{"formula": "Ru replacing Sc at the coincidence-site interface joining the (111) face of Al₃Sc to a graphene bilayer", "case": "one solute atom per 0.87 nm², matched at 3:16 surface cells, rotated by 30°, graphene strained by 1.8% and 1.8%", "xc": "RPBE+D4", "remark": "not checked against measurements; an idealized interface, with no sites tried inside the graphene", "segregation energy from a substitutional site in bulk Al3Sc (negative if bound) (most stable site) [eV]": -0.94}
{"formula": "Si substituting for Sc at the coincidence interface of Al3Sc(111) with Si-terminated 3C-SiC(111)", "case": "substituting for Sc 3.6 Å from the interface plane, one solute atom per 1.16 nm², matched at 4:13 surface cells, rotated by 13.9°, SiC strained by 4.1% and 4.1%", "xc": "r2SCAN", "remark": "not checked against measurements; an idealized interface, with no sites tried inside the SiC", "segregation energy from a substitutional site in bulk Al3Sc (negative if bound) [eV]": -0.18}